Computed values

Within vdW-DF-cx, Se at the As position in chalcopyrite zinc germanium arsenide ((001)-oriented, in-plane biaxial strain of +3%, 1 of 16 sites doped) (remark: doubtful: it includes the strain energy of another functional's geometry) is found to have a substitution energy of 0.1 eV.